DFT results

[AMSET without the carriers' screening of phonons (r2SCAN's bands fitted to HSE06's, with spin-orbit coupling)] Cu2InAlO4 (copper indium aluminum oxide) in P-3m1: mobility of holes at 600 K by AMSET = 2 cm²/(V s), peak power factor with holes at 600 K by AMSET = 15.2 μW/(cm K²), Seebeck coefficient with 10¹⁹ holes per cm³ at 600 K by AMSET = 624 μV/K, peak figure of merit with holes at 600 K for an assumed lattice = 0.70, mobility of holes at 600 K by AMSET along the second-best axis = 3 cm²/(V s), rate at which polar phonons scatter holes in the pure crystal at 600 K = 256.4 per ps
[AMSET without the carriers' screening of phonons (r2SCAN's bands fitted to HSE06's, with spin-orbit coupling)] NaGaW2O8 (sodium gallium tungsten oxide) in C2/c, temperature: 900, bands: hse06, carriers: electrons, doping: 19: Seebeck coefficient with 10¹⁹ electrons per cm³ at 900 K by AMSET = -559 μV/K, peak power factor with electrons at 900 K by AMSET = 1.6 μW/(cm K²), peak power factor with electrons at 900 K by AMSET along the best axis = 2.9 μW/(cm K²), ratio of the best axis's peak power factor with electrons at 900 K by AMSET to the worst axis's at that doping = 4.2, peak figure of merit with electrons at 900 K for an assumed lattice = 0.14
[DFT-PBEsol] intermetallic Ti6InBi in Pm-3: density = 7.17 g/cm³, energy above competing phases = 11 meV/atom, states at Fermi level = 1.72 per eV per atom
[DFT-HSE06] Cd2SiS4 in I-4: theoretical band gap = 3.07 eV